Simulation summary

According to DFT-r2SCAN, SrMg$_2$Ga (space group Cmcm) has an avg. Bader vol. (Sr) of 22.6 Å³, an avg. Bader vol. (Mg) of 16.7 Å³ and an avg. Bader vol. (Ga) of 49.8 Å³. According to r²SCAN+rVV10, Sr3P (space group Pnma) has a worst-axis ρ$_{0λ}$ of 783 ×10⁻¹⁶ Ω m² and a spin polarization P of the electric current of -13 %.